Computed values

At the HSE06 level, the complex formed by an O vacancy and Hf substituting for Al in rhombohedral AlLaO3 (most stable geometry for each charge state) (remark: not checked against measurements) shows a transition level above valence band (0/-1) of 5.19 eV.
According to DD-r2SCAN, the complex formed by a Si vacancy and B substituting for C in 4H-SiC (at the hexagonal Si site and the quasi-cubic C site, total magnetic moment 1 μB (charge 0) and 2 μB (charge -1), metastable state of charge 0) (remark: the same atoms are lower as another defect; may be a broken-symmetry spin state) has a transition level above valence band (0/-1) of 1.26 eV and a transition level below conduction band (0/-1) of 2.24 eV.
At the r2SCAN+rVV10 on r2SCAN geometries level, Pd_i in amorphous HfO2 (ensemble mean over amorphous models, lowest-energy site in each) (remark: not checked against measurements; a learned potential made the glass; an electronic state is unsure) shows a transition level above valence band (0/-1) of 3.82 eV.
According to r2SCAN with HSE06 band edges, Ir on B's site in zinc-blende BP [F-43m] (remark: spin-orbit coupling matters here, and is left out; less sure for a partly filled d or f shell) has a transition level above valence band (+2/+1) of 0.38 eV, a transition level below conduction band (+2/+1) of 1.58 eV, a transition level above valence band (+1/0) of 0.97 eV and a transition level below conduction band (+1/0) of 0.99 eV.
At the HSE06 level, interstitial H in ordered In0.25Al0.75P [P-43m] (ordered phase of the alloy) (remark: a lower state may be missing; the host's gap may be too narrow) shows a transition level above valence band (+1/-1) of 1.35 eV and a transition level below conduction band (+1/-1) of 1.06 eV.
At the r2SCAN level, the complex formed by Zn substituting for Ga and S substituting for O in β-Ga2O3 [C2/m] (most stable geometry for each charge state) (remark: its two charges lie on unlike sites or axes; not checked against measurements) shows a transition level above valence band (+1/-1) of 1.06 eV, a pressure coefficient of the transition level's height above the valence band (+1/-1) of 4 meV/GPa and a pressure coefficient of the transition level's depth below the conduction band (+1/-1) of 41 meV/GPa.
At the r2SCAN with HSE06 band edges level, Rh on Hf's site in HfZrO4 [P-1] (an ordered alloy) (remark: less sure for a partly filled d or f shell; the host's gap may be too narrow) shows a transition level above valence band (-1/-3) of 4.05 eV and a transition level below conduction band (-1/-3) of 1.33 eV.
At the HSE06 level, Cu substituting for Sn in tetragonal rutile SnO2 (total magnetic moment 4 μB for q = +1 and 3 μB for q = 0, metastable configuration at q = 0) (remark: the spin is unsure) shows a transition level above valence band (+1/0) of 0.42 eV and a transition level below conduction band (+1/0) of 2.45 eV.